Simulation summary

We ran PBEsol+SOC on V_U⁰ in rhombohedral UCaO4 (supercell size: 24 atoms) (remark: doubtful: the moment doesn't fit the electron count, so bands are partly filled on this k-mesh) and found that its total spin moment per cell is 5.858 μ_B, its highest spin moment of any atom is 0.878 μ_B and its magnitude of the largest atomic orbital magnetic moment is 0.018 μ_B.

When NbNi2 (No. 63) is calculated with optB86b-vdW, the density of electronic states g(E) within roughly 0.2 eV on either side of the Fermi level is 0.745 states/eV per atom.

We ran DFT (PBEsol) on the (100) surface of Zn2Sn2GeO8 (C2/m) (5.2 Å film) and found that its electron affinity is 4.96 eV.

In experiments on ZnTe (cubic), the ionisation energy is 5.76 eV (298 K, photoelectric threshold). We ran DFT-LDA on the (10-10) face of ZnTe (No. 186) (slab thickness = 7.4 Å) and found that its E_vac − E_VBM is 5.35 eV.